1. ScHf5N4 (C2/m), (100) surface: r2SCAN workfunction 3.51 eV
2. anatase TiO2, Nb on the Ti site (Nb_{Ti}): a hydrogen-like model (on r2SCAN's band mass) (remark: a hydrogen-like estimate) donor level below the CBM (HSE06) 0.00 eV, deepest defect transition level measured from the nearer of the VBM and CBM (HSE06) 0.00 eV
3. Ag2Cu2Te3I2 (P-3m1): r2SCAN+rVV10 V/N 26.5 Å3/atom
4. Ga2Al2O5 (C2/c): HSE06 magnetization M 0.00 μ_B/atom
5. Ag2VO3(OH) (P21), (001) surface: r2SCAN+rVV10 surface energy σ 0.33 J m⁻²
6. WAlCN (P6_3mc): DD-RSH-CAM with spin-orbit coupling calculated energy band gap 0.75 eV
7. Mg3HgS2Cl4 (C2/m): HSE06 magnetization M 0.00 μ_B/atom
8. Ba2NdFe3O9 (P-3c1): r2SCAN+U bulk modulus K 159 GPa
9. GaSnI4 (C2/m), neutral Sn vacancy (V_{Sn}): r2SCAN net magnetic moment of the vacancy supercell relative to the pristine supercell 0.72 Bohr magnetons
10. Zr19N20 (P21/m): r2SCAN ρ 6.95 g/cm3, E_hull (compound itself excluded from the hull) 23 meV/atom, cohesive energy of the solid 7.12 eV per atom, total DOS at the Fermi energy 0.22 per eV per atom
11. SrCaO2 (R-3m): r2SCAN+rVV10 modulus of rigidity (G) 70 GPa, E 171 GPa
12. Ba2AgWO6 (I4/m): r2SCAN ρ 7.55 g/cm3, E_hull (compound itself excluded from the hull) 43 meV/atom, cohesive energy of the solid 5.55 eV per atom, total DOS at the Fermi energy 0.11 per eV per atom
13. Y7Al16NbN24 (Pm): r2SCANh (remark: the magnetic order is undecided) magnetization M 0.04 μ_B/atom
14. SrGaSbO (P6_3mc): HSE06 calculated energy band gap 1.57 eV
15. Ru3Rh (Amm2), (001) surface: r2SCAN surface energy σ 3.06 J m⁻²
16. MgGaAlSi10O24 (P1): PBEsol formation energy from the elements -2.74 eV per atom